| Crystal | System | Theory | Remark | Result |
|---|---|---|---|---|
| amorphous InGaZnO4 (cooled at 270 K/ps) | O atom (bonded to 2 In and 1 Zn at 1.92 to 2.09 Å), defect-free, quenched sample 5 | LAK on r2SCAN geometries | such values missed their lab check; a learned potential made the glass | quadrupole coupling C_Q of ¹⁷O 4.87 MHz |
| a-InGaZnO (In:Ga:Zn = 4:2:3) | O atom (bonded to 2 In and 2 Zn; 3.26 Å from the defect) at an O vacancy holding one H (charge +1; as H on metal; the missing O was bonded to 2 In and 2 Zn; nearest metals In at 2.0 Å, Zn at 2.2 Å, In at 2.3 Å, Zn at 2.6 Å and In at 3.4 Å) | r2SCAN | such values missed their lab check; a learned potential made the glass; the sign means little, as η is near 1 | quadrupole coupling C_Q of ¹⁷O -0.75 MHz; field-gradient asymmetry η 0.97 |